{"compound": "Ni6P", "space_group": "Pmmn", "method": "PBE", "volume [Å³/atom]": 11}
{"compound": "Rh2PtNiO6", "space_group": "R3", "method": "r2SCAN+U", "volume [Å³/atom]": 11}
{"compound": "Mn2NiSi6", "space_group": "Cmmm", "method": "r²SCAN", "volume [Å³/atom]": 13}
{"compound": "CaLiSb", "space_group": "F-43m", "method": "r²SCAN", "volume [Å³/atom]": 25}